DFT results

When monoclinic ordered In₀.₈Ga₀.₂Sb₀.₆As₀.₄ in Cm, no. 8 is calculated with PBEsol, the density is 5.680 g/cm³, the mean distance to the nearest neighbour is 2.627 Å, the lattice constant a is 22.92 Å, the lattice constant b is 4.432 Å, the lattice constant c is 6.242 Å and the β of the conventional cell is 105.6 °. We ran r²SCAN+D3(BJ)-ATM on a neutral Hf-site vacancy (V(Hf)) in tetragonal HfO₂ (hafnium dioxide) in P4₂/nmc, no. 137 (48-atom cell) and found that its net spin moment of the cell is 4 μB and its largest spin moment on one atom is 0.660 μB.